Computed values

| compound | symmetry | system | theory | theoretical direct gap Eg,dir [eV] | expt. |
|---|---|---|---|---|---|
| Al1 In1 P2 | P-4m2 | -0.5% uniaxial strain along [110] | MS2 | 2.171 | Al0.5In0.5P (alloy, F-43m): smallest direct gap = 2.61 eV (film, 6e+17 carriers per cm³, p-type cladding layer in laser structure, photoreflectance) |
| Mo1 S2 | - | 2D sheet, +3% uniaxial strain along a shortest lattice vector, other dimensions held | GFN1-xTB (tight binding) | 1.241 | - |
| CaZnCl4 | P2/m | - | GW (G₀W₀@PBE) | 6.162 | - |
| N6 Sc5 Y1 | P4/mmm | - | PBE0 | 1.586 | - |